Crystal & Space group & Case & Method & Remark & Result \\
\hline
dissociative electron ionisation of an isolated S(O)H$_{2}$ molecule giving neutral H$_{2}$S, O⁺ and 2 outgoing electrons & - & - & CCSD(T)//ωB97X-D3(BJ) & not checked against measurements & thermochemical threshold energy at 0 K 16.17 eV \\
third intermediate in the aqueous cleavage of the Si-O bond of SiF3-OPO(OH)2 (a cluster model of phosphosilicate glass) by HF2⁻ & - & 3 further explicit waters, etchant at 1 mol/L, associative path; at this point: adduct & B3LYP-D4/C-PCM & - & Si-O distance (bond to the leaving group) 1.776 Å \\
boron nitride & F-43m & Y incorporated on the B sublattice ($\mathrm{Y_{B}}$) & DD-RSH-CAM & - & distance from the Y atom to its nearest neighbour, N (charge +1) 1.94 Å; displacement of the Y atom from the lattice site (charge +1) 0.22 Å; distance from the Y atom to its nearest neighbour, N (charge 0) 1.95 Å; displacement of the Y atom from the lattice site (charge 0) 0.03 Å \\
first transition state in the aqueous cleavage of the Si-Si bond of SiH(SiH3)2-SiH3 (a cluster model of silicon) by OH⁻ with N(CH3)4⁺ & - & 3 further explicit waters, etchant at 1 mol/L, its parts already together, associative path; at this point: Si-O forms & ωB97M-V/SMD//B3LYP-D4 & - & Si-Si Wiberg bond order (bond to the leaving group) 0.89; intrinsic atomic orbital charge on the central Si 0.17 e; intrinsic atomic orbital charge on the leaving Si 0.26 e; Si-O Wiberg bond order (forming bond) 0.16 \\